Simulation summary

Task: estimate the rev-vdW-DF2 result for CH adsorbed on Ir(111) precovered with 5.8 CH3C per nm² (1.03 nm² cell).
Answer: shortest adsorbate-to-substrate C–Ir bond distance 2.00 Å and r(C–H) within the adsorbate 1.10 Å